Simulation summary

When bond scission in SiI4* yielding SiI3* + I* on Si-terminated TiSi(210) (axes chosen so that b < c < a) is calculated with optB88-vdW//rev-vdW-DF2 (remark: the same calculation in rev-vdW-DF2 missed its lab check; it probably has a faster way to split), the transition-state energy referenced to the vapour-phase reactant is -2.90 eV.
We ran rev-vdW-DF2 on the reaction O2* → 2 O* on Rh(111) precovered with 1.9 (Cp) per nm² (1.57 nm² cell) (remark: this method missed its lab check on clean surfaces' barriers; any barrier to entering the layer is left out) and found that its transition-state energy referenced to the vapour-phase reactant is -1.86 eV.
When the reaction AlH3(N(CH3)3)* → AlH2(N(CH3)3)* + H* on Al-terminated RuAl(100) precovered with 14.9 Al per nm² (1.07 nm² cell) is calculated with r²SCAN+rVV10//rev-vdW-DF2 (remark: the same calculation in rev-vdW-DF2 missed its lab check on clean surfaces' barriers; the layer is metastable; the top lies below the separated reactants or products), the transition-state energy referenced to the vapour-phase reactant is -1.28 eV and the ETS(covered) − ETS(clean), both relative to the gas phase is 0.04 eV.
When the dissociation of adsorbed HCOOH into adsorbed COOH and H on Ru(0001) with 1.3 preadsorbed ethylbenzene molecules per nm² (1.59 nm² cell, PhEt: ethylbenzene) is calculated with RPBE//rev-vdW-DF2 (remark: any barrier to entering the layer is left out), the transition-state energy referenced to the vapour-phase reactant is 0.84 eV.
We ran RPBE//rev-vdW-DF2 on the reaction Al(CH3CH(CH2)CH3)2(iPr-amd)* → Al(CH3CH(CH2)CH3)2* + iPr-amd* on Al/Ni-terminated NiAl(110) (iPr-amd: N,N'-diisopropylacetamidinate) (remark: a much lower path may exist; only an estimate, as no saddle converged) and found that its transition-state energy referenced to the vapour-phase reactant is 3.11 eV.
When the reaction BH2Br* → BHBr* + H* on Mo(111) is calculated with RPBE//rev-vdW-DF2 (remark: only an estimate, as no saddle converged; a reactant or product has no intact minimum), the transition-state energy referenced to the vapour-phase reactant is -1.69 eV.
When the reaction TiBr4* → TiBr3* + Br* on Si-terminated C54-TiSi2(111) precovered with 8.8 Br per nm² (A = 1.36 nm²) is calculated with r²SCAN+rVV10//rev-vdW-DF2 (remark: the same calculation in rev-vdW-DF2 missed its lab check on clean surfaces' barriers; the layer has a lower arrangement that the search missed; the barrier may be too high, as the path starts above the reactants' lowest state; the surface itself rearranges; the layer rearranges into a higher form than its reference, and a lower one may exist; the search may have missed a lower arrangement of the layer; may include a further rebuilding of the surface; the layer is metastable; DFT didn't follow the whole path), the transition-state energy referenced to the vapour-phase reactant is 2.31 eV.
We ran rev-vdW-DF2 on the reaction SiI3N(C(CH3)(NCH3))(CH3)* → Me-amd* + SiI3* on Ni-terminated δ-Ni2Si(100) (axes b < a < c) (Me-amd: N,N'-dimethylacetamidinate) (remark: this method missed its lab check; the path may rise further; only an estimate, as no saddle converged; further bonds break past the saddle) and found that its transition-state energy referenced to the vapour-phase reactant is -1.90 eV.
We ran rev-vdW-DF2 on the reaction Al(iPr-amd)I2* → Al(iPr-amd)I* + I* on Al/Co-terminated CoAl(110) (iPr-amd: N,N'-diisopropylacetamidinate) (remark: this method missed its lab check; the program warned about an electronic state) and found that its transition-state energy referenced to the vapour-phase reactant is -3.40 eV.
We ran RPBE//rev-vdW-DF2 on the reaction Si2Cl6* → 2 SiCl3* on Si-terminated hexagonal MoSi2(10-11) (remark: a lower path, on which other bonds change too, may exist; only an estimate, as no saddle converged) and found that its transition-state energy referenced to the vapour-phase reactant is 2.13 eV.
We ran optB88-vdW//rev-vdW-DF2 on the reaction Ir(EtCp)(cod)* → Ir(cyclo[CCH2CH2CHCHCH2CH2CH])(EtCp)* + H* on Ir(111) precovered with 3.7 NH per nm² (1.61 nm² cell, cod: 1,5-cyclooctadiene) (remark: the same calculation in rev-vdW-DF2 missed its lab check on clean surfaces' barriers; the search may have missed a lower arrangement of the layer; any barrier to entering the layer is left out) and found that its transition-state energy referenced to the vapour-phase reactant is -0.59 eV.
When the reaction Al(CH3)3* → Al(CH3)2* + CH3* on Al-terminated θ-CuAl2(001) precovered with 1.6 hfac per nm² (1.83 nm² cell, hfac: hexafluoroacetylacetonate) is calculated with r²SCAN+rVV10//rev-vdW-DF2 (remark: the same calculation in rev-vdW-DF2 missed its lab check on clean surfaces' barriers; the barrier may be far too high, as the path may not begin at the reactant's lowest pose; the surface itself rearranges; the layer rearranges into a higher form than its reference, and a lower one may exist), the transition-state energy referenced to the vapour-phase reactant is -0.93 eV.
We ran RPBE//rev-vdW-DF2 on the reaction RuCp2* → Ru(cyclo[CCHCHCHCH])(Cp)* + H* on Ru/Si-terminated CsCl-type RuSi(110) (remark: the barrier may be too low, as DFT didn't follow the whole path) and found that its transition-state energy referenced to the vapour-phase reactant is 1.07 eV.
When SiClI3* dissociation to SiI3* + Cl* on the CoSi(100) surface exposing both Co and Si is calculated with RPBE//rev-vdW-DF2, the transition-state energy referenced to the vapour-phase reactant is -0.25 eV.
When the dissociation of adsorbed CH3NH2 into adsorbed CH3 and NH2 on the Si-terminated NbSi2(10-12) surface is calculated with r²SCAN+rVV10//rev-vdW-DF2 (remark: the same calculation in rev-vdW-DF2 missed its lab check), the transition-state energy referenced to the vapour-phase reactant is 0.43 eV.
We ran RPBE//rev-vdW-DF2 on the reaction Ti(N(CH3)2)3(Cp)* → Ti(CH3NCH2)(N(CH3)2)2(Cp)* + H* on Al-terminated γ-TiAl(110) and found that its transition-state energy referenced to the vapour-phase reactant is 2.01 eV.
We ran r²SCAN+rVV10//rev-vdW-DF2 on the reaction Ni(tmeda)Cl2* → Ni(CH3N(CH2)CH2CH2N(CH3)CH3)Cl2* + H* on Ni/Si-terminated NiSi(111) precovered with 2.6 Si per nm² (1.54 nm² cell, tmeda: tetramethylethylenediamine) (remark: the same calculation in rev-vdW-DF2 missed its lab check on clean surfaces' barriers; may be bound too weakly, as this method favours another spin) and found that its transition-state energy referenced to the vapour-phase reactant is 0.70 eV.
We ran rev-vdW-DF2 on the reaction Ti(CH3)2Cp2* → Ti(cyclo[CCHCHCHCH])(CH3)2(Cp)* + H* on Al-terminated Al3Ti(110) precovered with 2.7 CH3CH(CH2)CH3 per nm² (A = 1.87 nm²) (remark: this method missed its lab check on clean surfaces' barriers; the barrier may be too high, as the path starts above the reactants' lowest state) and found that its transition-state energy referenced to the vapour-phase reactant is 0.76 eV.